formula  symmetry  system  functional  remark  result
hydrogen-passivated silicon (110) surface outside the reaction site  -  reaction SiCl2(g) → SiCl2* (addition to dangling bonds; the Si atom bridges the two sites) at two bonded surface atoms (bare Si and bare Si), cell cross-section 1.25 nm² parallel to the surface  HSE06-D3(BJ)//r2SCAN+rVV10 with a ωB97M-V cluster correction  not checked against measurements  energy change on going from the separated reactants to the product -2.06 eV
a shorted capacitor of wurtzite AlN (0001) between Ti-ended TiN(111) electrodes  -  10 cation planes thick, rock-salt TiN strained to fit the film, abrupt single-domain model  r2SCAN+rVV10  not checked against measurements; sensitive to spin  electric displacement field at the center of the film 136.7 μC cm⁻²
rhodium metal (Rh)  Fm-3m  Ta replacing Rh at the peak of the γ-surface path for a 1/6[11-2] displacement on (111)  r²SCAN  not checked against measurements  segregation energy at the site closest to the fault plane (negative = bound) 0.008 eV; minimum segregation energy among sites near the fault, negative if attractive -0.152 eV; change in fault energy per 1% of sites, estimated for a dilute random solid solution -6.6 mJ/m²
a-InGaZnO$_4$ (cooling rate 270 K/ps)  -  O atom (bonded to 2 Ga and 2 Zn; 3.45 Å from the defect) at interstitial H (charge +1; as a hydroxyl; nearest metals In at 2.5 Å, Zn at 2.5 Å, Zn at 2.7 Å, Zn at 2.7 Å and In at 2.7 Å)  HSE06 on r2SCAN geometries  such values missed their lab check; a learned potential made the glass  ¹⁷O NMR quadrupolar coupling parameter C_Q 2.76 MHz
InSb  F-43m  intrinsic stacking fault on (111), under 3% tensile strain along the plane's normal, counting the work against that constant stress  r²SCAN  -  excess volume per unit fault area, ΔV/A 0.01 angstrom; electron potential energy discontinuity at the fault, positive if higher on the cation-face side -0.004 eV
amorphous SiO2 with 4.1 OH per nm²  -  H2O adsorbed on a full inhibitor layer of butylphosphonic acid (bound by BuPO3H2 + OH* → PC4H10O3* + H2O; 3.4 per nm²), 1.45 nm² cell  transition-state theory on ωB97M-V//r2SCAN+rVV10  r2SCAN+rVV10 missed its lab check on layers' densities and losses; one patch of a glass that a learned potential made; the slab has a lower form  molecular desorption activation energy from the local Arrhenius slope at 250 °C 0.73 eV; common logarithm of k$_{des}$ in s⁻¹ for the molecularly adsorbed species leaving intact at 150 °C 7.5; common logarithm of k$_{des}$ in s⁻¹ for the molecularly adsorbed species leaving intact at 250 °C 9.1; common logarithm of k$_{des}$ in s⁻¹ for the molecularly adsorbed species leaving intact at 350 °C 10.2; common logarithm of k$_{des}$ in s⁻¹ for the molecularly adsorbed species leaving intact at 450 °C 11.0
a-HfO$_2$-coated a-SiO$_2$  -  Si atom (bonded to 3 O at 1.62 to 1.64 Å and 1 Si at 2.27 Å; 3.6 Å from the defect's centre; 1.4 Å into the amorphous SiO2 from the interface) at an O vacancy with added F (charge -1; 1.6 Å into the amorphous HfO2 from the interface) in a stack  PBEsol ΔSCF on HSE06 geometries  atoms' shifts narrowly missed their lab check; one small model of the interface; includes a wider rearrangement of the stack; atoms move off their sites; the frozen core made Si's shifts 12% too large in test molecules  E$_B$ − ⟨E$_B$⟩ for Si 2p (average taken inside the amorphous SiO$_2$ without the defect) -1.47 eV; Si 2p ΔBE (initial-state part, ref. mean BE inside a-SiO$_2$ without the defect) -0.91 eV; final-state relaxation component of the silicon 2p photoemission shift from the average line inside the amorphous SiO$_2$ before the defect is introduced -0.56 eV
boron nitride (BN)  F-43m  intrinsic stacking fault (ISF) on (111), spacing between periodic images d = 48 Å  HSE06 on r2SCAN geometries  -  theoretical band gap of the unfaulted crystal 5.789 eV